r2SCAN+rVV10 gives trigonal In3PS3 in P3m1 a B0 of 50 GPa.
r2SCAN+rVV10 predicts that monoclinic Mg2CdZn2Se5 in C2 has a B0 of 57 GPa.
r2SCAN predicts that hexagonal Ta3SiC2 in P63/mmc has a B0 of 265 GPa.
r2SCAN+rVV10 gives Rb4SnCl6 in R-3c a B0 of 18 GPa.
r2SCAN+rVV10 predicts that triclinic Ga15IrSe40 in P1 has a B0 of 19 GPa.
r2SCAN predicts that hexagonal Zr3Ru3SiP2 in P-62m has a B0 of 218 GPa.
r2SCAN predicts that tetragonal HfSiAs in P4/nmm has a B0 of 131 GPa.
r2SCAN+rVV10 predicts that thortveitite-type Mg2P2O7 has a B0 of 134 GPa.
r2SCAN predicts that tetragonal Ca4MgO5 in I4 has a B0 of 117 GPa.
PBEsol gives monoclinic Nb15IrC8 in Cm a B0 of 235 GPa.
r2SCAN gives Hf4N in C2/m a B0 of 147 GPa.
r2SCAN gives tetragonal FeGa2Al6 in P4/nbm a B0 of 84 GPa.
r2SCAN gives orthorhombic FeIn8V7O32 in Fmm2 a B0 of 87 GPa.
r2SCAN+U+rVV10 predicts that orthorhombic Mn2SiO4 in Pnma has a B0 of 133 GPa. In the lab, Mn2SiO4 (Pnma) shows a bulk modulus of 131 GPa (olivine).
r2SCAN+rVV10 predicts that cubic Rb3Pt4Tl4 in I-43m has a B0 of 62 GPa.
PBEsol predicts that Ti3Si in Cmcm has a B0 of 133 GPa.
r2SCAN+U predicts that monoclinic CoTeO4 in P21/c has a B0 of 160 GPa.
r2SCAN gives cubic Ca3Bi2Ge3O12 in Ia-3d a B0 of 110 GPa.
PBEsol gives cubic Zr26PtP27 in Fm-3m a B0 of 147 GPa.
r2SCAN gives tetragonal Nb2WB2 in P4/mbm a B0 of 286 GPa.
r2SCAN predicts that LaVGe3 in P63/mmc has a B0 of 90 GPa.
r2SCAN+rVV10 gives perovskite SmScO3 a B0 of 182 GPa.
r2SCAN gives B2 TiRe a B0 of 241 GPa.
r2SCAN+rVV10 predicts that Rb6OBr4 in R-3c has a B0 of 15 GPa.